With DFT-r2SCAN, we obtain for Ga$_{8}$Co$_{9}$Sb$_{2}$ in P$\bar{1}$ a formation energy of -0.06 eV/atom. With r²SCAN+rVV10, we obtain for Nb$_{7}$MnS$_{16}$ in Pmma a formation energy of -1.15 eV/atom. Calculations on BiSb$_{2}$As in R3m with r²SCAN+D4 yield a formation energy of 0.00 eV/atom. With r²SCAN+rVV10, we obtain for Sn$_{2}$Li$_{2}$TeSe$_{2}$ in R$\bar{3}$m a formation energy of -0.77 eV/atom. Calculations on Al$_{3}$CoZrSc in P$\bar{3}$m1 with DFT-r2SCAN yield a formation energy of -0.54 eV/atom. With DFT-r2SCAN, we obtain for Ag$_{4}$AuRu$_{3}$S$_{8}$O$_{32}$ in P$\bar{1}$ a formation energy of -1.10 eV/atom. Calculations on CaBi2O4 in C2/m with r²SCAN+rVV10 yield a formation energy of -1.90 eV/atom. Calculations on Ca4MgS5 in I4/m with DFT-r2SCAN yield a formation energy of -2.28 eV/atom. With DFT-r2SCAN, we obtain for HfBa$_{2}$O$_{4}$ in I4/mmm a formation energy of -3.42 eV/atom. Calculations on InBaKP$_{2}$ in Pbcm with r²SCAN+rVV10 yield a formation energy of -0.79 eV/atom. Calculations on Nd3PtCl3 in I4132 with r²SCAN+rVV10 yield a formation energy of -1.97 eV/atom. With DFT-r2SCAN, we obtain for Ir$_{2}$OsW in Pmmn a formation energy of -0.29 eV/atom. Calculations on SnSi$_{23}$ in P3m1 with DFT-r2SCAN yield a formation energy of 0.03 eV/atom. Calculations on AlGaSb$_{2}$ in Pmm2 with DFT-r2SCAN yield a formation energy of -0.25 eV/atom. With DFT-r2SCAN, we obtain for Al$_{10}$CuPtTi$_{3}$ in P4/mmm a formation energy of -0.50 eV/atom. With r²SCAN+rVV10, we obtain for Sn$_{4}$Pb$_{3}$HgCa$_{12}$As$_{6}$Se$_{10}$ in P$\bar{3}$m1 a formation energy of -1.46 eV/atom. With r²SCAN+rVV10, we obtain for In$_{2}$SrSe$_{4}$ in Pnma a formation energy of -1.18 eV/atom. With DFT-r2SCAN, we obtain for face-centered cubic Pb a formation energy of 0.00 eV/atom. Calculations on BeCdTe$_{2}$ in Pna2$_{1}$ with DFT-r2SCAN yield a formation energy of -0.49 eV/atom. Calculations on TaGa in Cmcm with DFT-r2SCAN yield a formation energy of -0.27 eV/atom. With DFT-r2SCAN, we obtain for Ba2Y2Sc6Zn2In2O3 in I4/mmm a formation energy of -1.34 eV/atom. Calculations on Co$_{4}$Fe$_{5}$Ge in Cmmm with DFT-r2SCAN yield a formation energy of -0.18 eV/atom. With DFT-r2SCAN, we obtain for Zr$_{2}$Cu$_{3}$KO$_{6}$ in P6$_{3}$/mcm a formation energy of -2.23 eV/atom. With HSE06+D3, we obtain for CuBiP$_{2}$Se$_{6}$ in C2/c a formation energy of -0.22 eV/atom. Calculations on Ni$_{4}$ScThLa$_{2}$ in Pmm2 with DFT-r2SCAN yield a formation energy of -0.34 eV/atom. Calculations on ThTe2 in Pnma with r²SCAN+rVV10 yield a formation energy of -1.43 eV/atom. Calculations on AlIr$_{5}$Mg$_{2}$B$_{2}$ in P4/mbm with DFT-r2SCAN yield a formation energy of -0.67 eV/atom. Calculations on Pd$_{3}$Ge$_{2}$ in Pnma with DFT-r2SCAN yield a formation energy of -0.45 eV/atom. With DFT-r2SCAN, we obtain for MgLi$_{2}$GeSe$_{4}$ in I$\bar{4}$ a formation energy of -1.06 eV/atom. Calculations on Ba$_{8}$As$_{3}$Te$_{3}$ in R3 with DFT-r2SCAN yield a formation energy of -1.62 eV/atom. Calculations on GaTlO$_{2}$ in R32 with DFT-r2SCAN yield a formation energy of -1.57 eV/atom. With r²SCAN+rVV10, we obtain for HgBaTe$_{2}$ in I4/mcm a formation energy of -1.09 eV/atom.